Simulation summary

r2SCAN predicts that Zr₂CoGe₂ (space group #12) has a d_min(Co–first shell) of 2.297 angstrom and a longest Co–neighbour distance in the first coordination sphere of 2.450 angstrom.
rSCAN predicts that YScO₄ (space group #8) (+0.5% biaxial strain parallel to (001)) has a directional harmonic mean hole mass ⟨1/m_h*⟩⁻¹ of 1.895 m_0.
N12 predicts that Na₂BeSnP₂ (space group #156) has a B_0 of 43 GPa.
r2SCAN gives SnGe₁₂Si (space group #160) (under an applied pressure of 6 GPa) a unit-cell edge length a of 3.947 angstrom, a cell length c of 67.82 angstrom, a D_calc of 5.544 g cm⁻³, an average nearest-neighbor distance of 2.399 angstrom, a d_min(Ge–first shell) of 2.351 angstrom and a longest Ge–neighbour distance in the first coordination sphere of 2.574 angstrom.